DFT results

gas-phase complex formed between RuF5 and HN(CH3)2 before protolysis releases HF and leaves Ru(N(CH3)2)F4, spin-3/2 state by PBE0-D3(BJ)//ωB97X-D3(BJ) (remark: not checked against measurements) -> relative enthalpy at 298 K (vs. separated reactants) -240.5 kJ/mol
reactant complex of the gas-phase protolysis MoCp2Cl2 + HCl → MoCpCl3 + CpH, singlet state by r2SCAN-D4//ωB97X-D3(BJ) (remark: not checked against measurements) -> relative enthalpy at 298 K (vs. separated reactants) -43.6 kJ/mol